Relaxed structures from a DFT study of the aqueous cleavage of the Sn-O bond of Sn(OH)3-OSn(OH)3 (a cluster model of SnO2) by HF; 4 further explicit waters

They can include metastable forms and fragments. Learned potentials proposed many of the starting structures.

The products' complex (1 F, 15 H, 11 O and 2 Sn atoms, singlet), relaxed in B3LYP-D4 in a continuum of water:
29
pbc="F F F"
O 1.621 -0.151 1.512
Sn 0.11 -0.011 -2.122
O 0.26 1.747 -1.048
O 1.593 0.341 -3.469
O -1.415 -0.73 -0.926
Sn -0.041 0.299 2.762
O -0.001 -2.134 -3.053
O -0.537 1.808 1.308
O 1.232 1.516 3.738
F 0.379 -1.369 3.806
O 1.429 -0.939 -0.807
O -1.15 -1.041 1.51
O -1.32 0.601 -3.433
O -1.691 0.806 3.806
H -2.285 -0.378 -1.166
H 1.128 2.17 -1.136
H 2.446 0.056 -3.106
H 0.258 -2.16 -3.99
H 1.502 -0.498 0.493
H -0.887 -2.532 -3.011
H -1.252 -0.876 0.456
H 1.394 -1.907 -0.842
H -2.399 0.156 3.674
H 2.323 0.52 1.523
H -0.923 -1.976 1.644
H -0.912 0.995 -4.22
H -0.18 1.757 0.311
H 0.802 1.908 4.515
H -1.484 2.022 1.273
